Computed values

[transition-state theory on HSE06-D3(BJ)//r2SCAN+rVV10] fluorine-passivated Si(100)-2×1 surface with one fluorine atom on each dimer atom, etch step (*Si)2(*SiF)SiF + CF2(g) → (*Si)2SiF-CF2-*SiF (CF2 inserting into the Si-Si dimer bond), 1.18 nm² slab model (remark: r2SCAN+rVV10 missed its lab check on barriers; a barrierless path may exist): log10 of the forward rate per vacant site (s⁻¹) from the gas at a reactant partial pressure of 1 Torr and 25 °C = 0.6, log10 of the forward rate per vacant site (s⁻¹) from the gas at a reactant partial pressure of 1 Torr and 250 °C = 1.1, log10 of the forward rate per vacant site (s⁻¹) from the gas at a reactant partial pressure of 1 Torr and 600 °C = 1.5, decadic logarithm of the barrier-crossing rate constant in s⁻¹ from the adsorbed state at 25 °C = 7.8, decadic logarithm of the barrier-crossing rate constant in s⁻¹ from the adsorbed state at 250 °C = 9.8
[transition-state theory on r2SCAN+rVV10] α-cristobalite SiO2(101) with 4.9 single silanols per nm², reaction O-HfBr3* + H2S → O-HfBr2(SH)* + HBr (co-reactant's ligand exchange; following O-H* + HfBr4 → O-HfBr3* + HBr; the grafted Hf is bonded to one O and one OH of the surface), 1.63 nm² cell (remark: this method missed its lab check on barriers; the products lie above the transition state): log10 of the rate in s⁻¹ per unoccupied site for gas-phase reactant at 1 Torr crossing the barrier at 100 °C = -4.3, log10 of the rate in s⁻¹ per unoccupied site for gas-phase reactant at 1 Torr crossing the barrier at 200 °C = -3.1, log10 of the rate in s⁻¹ per unoccupied site for gas-phase reactant at 1 Torr crossing the barrier at 300 °C = -2.3, log10 of the rate in s⁻¹ per unoccupied site for gas-phase reactant at 1 Torr crossing the barrier at 400 °C = -1.7, log k (base 10, s⁻¹) referenced to the adsorbed state, T = 100 °C = 0.1, log k (base 10, s⁻¹) referenced to the adsorbed state, T = 200 °C = 2.5